When a Ge-for-Si substitution (Ge_Si) (next to 5 Si, 4 Ta and 1 W) in TaWSi4 (C2/m, monoclinic) (substitution level 1/24) is calculated with rev-vdW-DF2, the density of states within about 0.4 eV of the Fermi level is 0.247 states/eV per atom.

We ran PBEsol on Ta2Nb5Rh (I4/mmm, tetragonal) and found that its density of states within about 0.4 eV of the Fermi level is 0.821 states/eV per atom.

We ran LDA on Ni6AuZn5 (P2/m, monoclinic) and found that its density of states within about 0.4 eV of the Fermi level is 0.445 states/eV per atom.

When an O-for-N substitution (O_N) (site 2 of 2) in Ti8Al2C3N3 (P-3m1, trigonal) (16.7% O doping) is calculated with mBEEF, the density of states within about 0.4 eV of the Fermi level is 0.359 states/eV per atom.

When a neutral Al vacancy (V_Al) in D019 Ni3Al (supercell size: 24 atoms) is calculated with HSE06, the density of states within about 0.4 eV of the Fermi level is 0.325 states/eV per atom, the spin polarisation near the Fermi level is -15.05 %, the net spin moment of the cell is 11.2 μB and the largest spin moment on one atom is 0.901 μB.

We ran TASK on ZrV4W (F-43m) and found that its density of states within about 0.4 eV of the Fermi level is 1.219 states/eV per atom.

We ran r²SCAN+SOC on a Cd-for-Cu substitution (Cd_Cu) (site 1 of 3) in Pt3Cu5 (Cmmm, orthorhombic) (substitution level 1/20) and found that its density of states within about 0.4 eV of the Fermi level is 0.609 states/eV per atom.

We ran HSE06 on neutral Al on the Mo site (Al_Mo) (next to 12 Al) in WMo3Cu2Al10 (Cmmm, orthorhombic) (supercell size: 32 atoms) and found that its density of states within about 0.4 eV of the Fermi level is 0.198 states/eV per atom.